- TiV₂O₄ (titanium vanadium oxide) in Imma: MACE-MPA-0 (machine-learned potential) (remark: doubtful) lowest optical phonon frequency at Γ (imaginary shown as negative) 147.6 cm-1
- Mg-Al compound MgAl₄ in I4/m: MACE-MPA-0 (machine-learned potential) lowest optical phonon frequency at Γ (imaginary shown as negative) 167.4 cm-1
- L12 Pt₃Sn in Pm3̄m, -1% (001) biaxial strain: GGA-PBEsol lowest optical phonon frequency at Γ (imaginary shown as negative) 89.04 cm-1
- LuH₂S₂Cl in P2₁/m: HSE lowest optical phonon frequency at Γ (imaginary shown as negative) 63.66 cm-1
- Zr3Ti3CoSe2 in P-62m: SevenNet-0 (machine-learned potential) lowest optical phonon frequency at Γ (imaginary shown as negative) 67.06 cm-1
- MgIn₂GeN₄ in I4̄2m: PET-OMAD-S (machine-learned potential) lowest optical phonon frequency at Γ (imaginary shown as negative) 131.8 cm-1
- ordered Mg₀.₆Zn₀.₄S₀.₂Te₀.₈ in Cm: r²SCAN lowest optical phonon frequency at Γ (imaginary shown as negative) 46.16 cm-1
- Zn₂Cd₂OTe₃ in C2: MACE-MPA-0 (machine-learned potential) lowest optical phonon frequency at Γ (imaginary shown as negative) 48.09 cm-1